First-principles data

Within the bands' velocities (r2SCAN, with PBEsol's spin-orbit correction), Sc₂Mg₃Os [P4/mmm] is found to have a r²SCAN intraband plasma frequency with spin-orbit coupling correction, if any of 4.75 eV.